Calculations on the reaction CoCp(CO)2 → Co(C5H5)(CO)* + CO* (CoCp(CO)2 = dicarbonyl(cyclopentadienyl)cobalt) on bare Cu(111) slab (in-plane cell area 0.88 nm²) with r2SCAN+rVV10 (remark: a structure isn't fully relaxed) yield a Bader atomic charge of the Cu atom taking part in the reaction, at the transition state of 0.15 e, a Bader atomic charge of the Co atom taking part in the reaction, at the transition state of 0.56 e and a Bader atomic charge of the C atom taking part in the reaction, at the transition state of 0.79 e.